DFT results

## a free-standing (101) film of 5 cation layers cut from tetragonal (P42/nmc) Hf0.5Zr0.5O2, indexed on a 3.6 × 3.6 × 5.2 Å cell, Hf and Zr in alternate planes, with 1 NH3 taken up on each face per 45 Å² cell
r2SCAN on r2SCAN+rVV10 geometries results
remark: not checked against measurements; it may have no barrier to the lower form; only metastable
surface energy per unit area (mean of both faces, relative to the crystal and free NH3 at 0 K): 0.8 J/m^2
relative energy (references: bulk monoclinic P21/c and free NH₃, 0 K): 347.2 meV per cation
ΔE per adsorbed NH₃ with respect to the clean film (negative when adsorption is favored): -1.260 eV

## unsupported (-101) nanosheet comprising 8 cationic layers of m-HfO₂ (P21/c), 3 added O (peroxo) per side per 35 Å² cell
r2SCAN on r2SCAN+rVV10 geometries results
remark: not checked against measurements
surface energy per unit area (mean of both faces, relative to the crystal and free O2 at 0 K): 2.3 J/m^2
relative energy (references: bulk monoclinic P21/c and free O₂, 0 K): 622.3 meV per cation
energy to add oxygen from O₂ to the adsorbate-free film as peroxide, per added atom (negative if downhill): 0.493 eV
absolute vacuum-level difference between the two surfaces: 0.00 eV

## unsupported (001) nanosheet comprising 6 cationic layers of orthorhombic Pca21-ZrO₂, polar c axis, 1×2 supercell, 2 OH⁻ adsorbed on the positive surface and as many H⁺ on the negative surface per 53 Å² cell
one-shot HSE06 on r2SCAN+rVV10 orbitals and geometries results
remark: not checked against measurements
surface energy per unit area (mean of both faces, relative to the crystal and free H2O at 0 K): 1.1 J/m^2
relative energy (references: bulk monoclinic P21/c and free H₂O, 0 K): 363.9 meV per cation
energy of the uncleaved crystal above the bulk monoclinic phase (space group P21/c): 62.4 meV per cation